DFT results

When an O–Zn defect pair (O_P–Zn_Ga) in gallium phosphide is calculated with HSE06, the binding energy (positive if they attract) (O_P(+1) + Zn_Ga(-1) → O_P–Zn_Ga(0)) is 0.91 eV and the binding energy (positive if they attract) (O_P(-1) + Zn_Ga(-1) → O_P–Zn_Ga(-2)) is -0.16 eV.